Computed values

Task: estimate the DFT-HSE06 result for aluminum indium gallium nitride (Al4InGaN2) (P-6m2).
Answer: calculated band gap 0.00 eV

Task: estimate the DFT-r2SCAN result for cesium lanthanum telluride (CsLaTe2) (P63/mmc).
Answer: mean atomic volume 43.8 A^3/atom

Task: estimate the DFT-PBEsol result for Nb3VAs4Te4 (C2) (at 8 GPa).
Answer: density of states within about 0.4 eV of the Fermi energy 0.724 states/eV per atom and maximum atom-resolved spin moment 0.000 Bohr magnetons

Task: estimate the DFT-PBEsol result for barium chromium oxide (Ba6Cr3O14) (P3).
Answer: calculated band gap 0.00 eV

Q: What does DFT-PBEsol give for Au3CuS2 (I41/amd)?
A: The mean atomic volume is 19.3 A^3/atom.

Task: estimate the DFT (LDA) result for C3Se8 (P-1) (at 1 GPa).
Answer: calculated direct gap Eg,dir 1.151 eV

Task: estimate the DFT-PBEsol result for Mg4TiSnO8 (P-1).
Answer: calculated band gap 2.54 eV

Q: What does EAM (force field) give for intermetallic WCu4 (R-3m)?
A: The mean atomic volume is 13.6 A^3/atom.

Q: What does MACE-MPA-0 (machine-learned potential) give for yttrium aluminum oxide (YAl3O6) (R-3)?
A: The mean atomic volume is 10.8 A^3/atom.

Task: estimate the DFT-PBEsol result for Ba2TiSnS6 (P4mm).
Answer: mean atomic volume 24.3 A^3/atom

In experiments on CoTiO3 (R-3), the band gap is 2.25 eV.
Task: estimate the evGW0@r²SCAN result for CoTiO3 (Pnma).
Answer: calculated band gap 2.12 eV

Task: estimate the r²SCAN+D3(BJ) result for C10H12Br2CuN4O2 (P-1) (pressurized to 1 GPa).
Answer: maximum atom-resolved spin moment 0.557 Bohr magnetons